tetragonal HfZrSi$_2$O$_8$ [I$\bar{4}$m2, #119], Sb-on-Si substitution (site 1 of 2), 1/6 substitution / RPBE / net spin moment of the cell 1 μB / largest spin moment on one atom 0.338 μB